Calculated properties

Q: What does PBEsol Born charges give for the cell's unreacted Si-H bonds (7, held in place) around the step Cl* + H* → HCl(g) (at two bonded surface atoms (Ge-Cl and Ge-H)) on (110)-oriented silicon with hydrogen surface termination outside the reaction site (computational cell 1.3 nm² in area) (remark: not checked against measurements; rough, from few k-points)?
A: The summed IR stretch intensity (before the step, E ⊥ surface) is 45 km/mol.